When cubic Cs₂RbVBr₆ (Fm3̄m) is calculated with r²SCAN+U+rVV10, the electrons per atom (filled shells, Cs 5p) is 6.0, the band centre from the valence band top (filled shells, Cs 5p) is -7.17 eV, the electrons per atom (filled shells, Rb 4p) is 6.0, the band centre from the valence band top (filled shells, Rb 4p) is -9.49 eV, the electrons per atom (filled shells, V 3d) is 3.4 and the band centre from the valence band top (filled shells, V 3d) is -1.60 eV.

We ran r2SCAN on rhombohedral AlTa₃(PO₄)₆ (R3) and found that its electrons per atom (filled shells, Al 3p) is 0.8, its band centre from the valence band top (filled shells, Al 3p) is -5.39 eV, its electrons per atom (filled shells, Ta 5d) is 2.3, its band centre from the valence band top (filled shells, Ta 5d) is -4.82 eV, its electrons per atom (filled shells, P 3p) is 1.0 and its band centre from the valence band top (filled shells, P 3p) is -5.37 eV.

When orthorhombic FeSb₂ (Pnnm) is calculated with r2SCAN, the electrons per atom (filled shells, Fe 3d) is 6.9, the band centre from the Fermi level (filled shells, Fe 3d) is -2.07 eV, the electrons per atom (filled shells, Sb 5s) is 1.7, the band centre from the Fermi level (filled shells, Sb 5s) is -9.37 eV, the electrons per atom (filled shells, Sb 5p) is 3.4 and the band centre from the Fermi level (filled shells, Sb 5p) is -3.15 eV.

We ran r2SCAN on monoclinic Ti₂CoRhBi₂ (Pm) and found that its electrons per atom (filled shells, Ti 3d) is 2.8, its band centre from the valence band top (filled shells, Ti 3d) is -1.66 eV, its electrons per atom (filled shells, Co 3d) is 8.1, its band centre from the valence band top (filled shells, Co 3d) is -1.53 eV, its electrons per atom (filled shells, Rh 4d) is 8.4 and its band centre from the valence band top (filled shells, Rh 4d) is -2.84 eV.

We ran r2SCAN on monoclinic Y₆MgAl₃ (P2₁/m) and found that its electrons per atom (filled shells, Y 4d) is 2.2, its band centre from the Fermi level (filled shells, Y 4d) is -1.41 eV, its electrons per atom (filled shells, Al 3p) is 2.3 and its band centre from the Fermi level (filled shells, Al 3p) is -1.84 eV.

When TaCoNiRh (Pmmm) is calculated with r2SCAN, the electrons per atom (filled shells, Rh 4d) is 8.3 and the band centre from the Fermi level (filled shells, Rh 4d) is -3.62 eV.

When orthorhombic Ca₃Ga₃Al₂ (Cmcm) is calculated with r2SCAN, the electrons per atom (filled shells, Ga 4s) is 1.3, the band centre from the Fermi level (filled shells, Ga 4s) is -6.35 eV, the electrons per atom (filled shells, Ga 4p) is 2.8, the band centre from the Fermi level (filled shells, Ga 4p) is -2.22 eV, the electrons per atom (filled shells, Al 3p) is 2.4 and the band centre from the Fermi level (filled shells, Al 3p) is -2.95 eV.

When tetragonal Ni₆GeSe₂ (I4mm) is calculated with r2SCAN, the electrons per atom (filled shells, Ni 3d) is 8.9, the band centre from the Fermi level (filled shells, Ni 3d) is -2.10 eV, the electrons per atom (filled shells, Ge 4s) is 1.5, the band centre from the Fermi level (filled shells, Ge 4s) is -10.27 eV, the electrons per atom (filled shells, Ge 4p) is 3.1 and the band centre from the Fermi level (filled shells, Ge 4p) is -5.08 eV.

When monoclinic Tl₅SbSe₆ (C2/m) is calculated with r²SCAN+rVV10, the electrons per atom (filled shells, Se 4p) is 4.4 and the band centre from the Fermi level (filled shells, Se 4p) is -2.68 eV.

When monoclinic CuGa₂Se₃Br (Cm) is calculated with r²SCAN+rVV10, the electrons per atom (filled shells, Cu 3d) is 9.8, the band centre from the valence band top (filled shells, Cu 3d) is -1.76 eV, the electrons per atom (filled shells, Ga 4s) is 1.0, the band centre from the valence band top (filled shells, Ga 4s) is -8.17 eV, the electrons per atom (filled shells, Ga 4p) is 1.7 and the electrons per atom (filled shells, Se 4p) is 4.5.

We ran r2SCAN on hexagonal Mg₃Ru₃Ge₂Si (P6̄2m) and found that its electrons per atom (filled shells, Ru 4d) is 7.7, its band centre from the Fermi level (filled shells, Ru 4d) is -2.41 eV, its electrons per atom (filled shells, Ge 4s) is 1.6, its band centre from the Fermi level (filled shells, Ge 4s) is -9.34 eV, its electrons per atom (filled shells, Ge 4p) is 3.4 and its band centre from the Fermi level (filled shells, Ge 4p) is -3.63 eV.

When Pr2Ni2I (Cmcm) is calculated with r²SCAN+rVV10, the electrons per atom (filled shells, Pr 5d) is 2.3, the band centre from the Fermi level (filled shells, Pr 5d) is -2.37 eV, the electrons per atom (filled shells, Ni 3d) is 8.8, the band centre from the Fermi level (filled shells, Ni 3d) is -2.10 eV, the electrons per atom (filled shells, I 5p) is 5.2 and the band centre from the Fermi level (filled shells, I 5p) is -5.07 eV.

When TlHgAlF6 (Imma) is calculated with r2SCAN, the electrons per atom (filled shells, Al 3p) is 0.5, the band centre from the valence band top (filled shells, Al 3p) is -4.20 eV, the electrons per atom (filled shells, F 2p) is 5.7 and the band centre from the valence band top (filled shells, F 2p) is -2.79 eV.

We ran r2SCAN on tetragonal Nb₈Co₂PdSb₄ (I4̄2m) and found that its electrons per atom (filled shells, Nb 4d) is 4.4, its band centre from the Fermi level (filled shells, Nb 4d) is -2.28 eV, its electrons per atom (filled shells, Co 3d) is 7.7, its band centre from the Fermi level (filled shells, Co 3d) is -2.46 eV, its electrons per atom (filled shells, Pd 4d) is 9.4 and its band centre from the Fermi level (filled shells, Pd 4d) is -3.59 eV.

When monoclinic Pu₃Au₄Al₂ (C2/m) is calculated with r2SCAN, the electrons per atom (filled shells, Al 3p) is 2.1 and the band centre from the Fermi level (filled shells, Al 3p) is -3.00 eV.

When orthorhombic CaYAgTe₃ (Cmcm) is calculated with r²SCAN+rVV10, the electrons per atom (filled shells, Ag 4d) is 9.9, the band centre from the valence band top (filled shells, Ag 4d) is -4.62 eV, the electrons per atom (filled shells, Y 4d) is 1.9, the electrons per atom (filled shells, Te 5s) is 1.8, the band centre from the valence band top (filled shells, Te 5s) is -11.06 eV and the electrons per atom (filled shells, Te 5p) is 4.9.

We ran r²SCAN+rVV10 on C19H10ClNO4 (Cc) and found that its electrons per atom (filled shells, C 2p) is 2.6, its band centre from the valence band top (filled shells, C 2p) is -5.52 eV, its electrons per atom (filled shells, H 1s) is 0.7, its band centre from the valence band top (filled shells, H 1s) is -6.42 eV, its electrons per atom (filled shells, O 2p) is 4.5 and its band centre from the valence band top (filled shells, O 2p) is -4.20 eV.

When Rb2KTlBr4 (P2/m) is calculated with r²SCAN+rVV10, the electrons per atom (filled shells, Tl 6p) is 0.8, the electrons per atom (filled shells, Br 4p) is 5.7 and the band centre from the valence band top (filled shells, Br 4p) is -1.21 eV.

When tetragonal Ca₂Ag₃InGe₄ (P4̄m2) is calculated with r2SCAN, the electrons per atom (filled shells, Ag 4d) is 9.8, the band centre from the Fermi level (filled shells, Ag 4d) is -5.44 eV, the electrons per atom (filled shells, In 5s) is 1.1, the band centre from the Fermi level (filled shells, In 5s) is -6.61 eV, the electrons per atom (filled shells, In 5p) is 2.2 and the band centre from the Fermi level (filled shells, In 5p) is -4.41 eV.

We ran r2SCAN on tetragonal Ca₂Ni₃RuSi₄ (P4̄m2) and found that its electrons per atom (filled shells, Ni 3d) is 8.9, its band centre from the Fermi level (filled shells, Ni 3d) is -2.29 eV, its electrons per atom (filled shells, Ru 4d) is 7.6, its band centre from the Fermi level (filled shells, Ru 4d) is -2.71 eV, its electrons per atom (filled shells, Si 3p) is 3.1 and its band centre from the Fermi level (filled shells, Si 3p) is -3.46 eV.

We ran r²SCAN+rVV10 on monoclinic PtRhTe₄ (P2/m) and found that its electrons per atom (filled shells, Te 5p) is 4.1 and its band centre from the Fermi level (filled shells, Te 5p) is -3.40 eV.

When TmMnO3 (Pnma) is calculated with r²SCAN+U, the electrons per atom (filled shells, Tm 5d) is 1.2, the band centre from the valence band top (filled shells, Tm 5d) is -4.55 eV, the electrons per atom (filled shells, Mn 3d) is 4.9, the band centre from the valence band top (filled shells, Mn 3d) is -4.31 eV, the electrons per atom (filled shells, O 2p) is 5.0 and the band centre from the valence band top (filled shells, O 2p) is -3.97 eV.

When trigonal RbGaSnF₆ (P3) is calculated with r2SCAN, the electrons per atom (filled shells, Rb 4p) is 6.0, the band centre from the valence band top (filled shells, Rb 4p) is -8.16 eV, the electrons per atom (filled shells, Ga 4s) is 0.4, the band centre from the valence band top (filled shells, Ga 4s) is -6.42 eV, the electrons per atom (filled shells, Ga 4p) is 0.6 and the band centre from the valence band top (filled shells, Ga 4p) is -4.66 eV.

We ran r2SCAN on monoclinic RuGa (C2/m) and found that its electrons per atom (filled shells, Ru 4d) is 7.4, its band centre from the Fermi level (filled shells, Ru 4d) is -2.38 eV, its electrons per atom (filled shells, Ga 4s) is 1.0, its band centre from the Fermi level (filled shells, Ga 4s) is -7.23 eV, its electrons per atom (filled shells, Ga 4p) is 2.0 and its band centre from the Fermi level (filled shells, Ga 4p) is -4.13 eV.